{"formula": "PtSbY", "sg": "F-43m, No. 216", "case": "(100)-oriented surface, YSb-terminated, with Pt beneath, from the bulk band edges", "xc": "r2SCAN", "valence band maximum below the vacuum level [eV]": 3.40}
{"formula": "O4Sn3", "sg": "P2_1/c, No. 14", "case": "(100)-oriented surface, Sn-terminated, with O, O, Sn and O beneath, from the bulk band edges", "xc": "HSE06", "valence band maximum below the vacuum level [eV]": 5.45}
{"formula": "O7Sc3W", "sg": "C222_1, No. 20", "case": "(011)-oriented surface, terminated by 2.5 O (out of 3 O), with 2 O beneath, from the bulk band edges", "xc": "r2SCAN+U", "valence band maximum below the vacuum level [eV]": 5.44}
{"formula": "ordered Ga0.25Al0.75N", "sg": "Pm, No. 6", "case": "(001)-oriented surface, AlN-terminated, with AlN and AlN beneath, from the bulk band edges", "xc": "r2SCAN", "valence band maximum below the vacuum level [eV]": 6.11}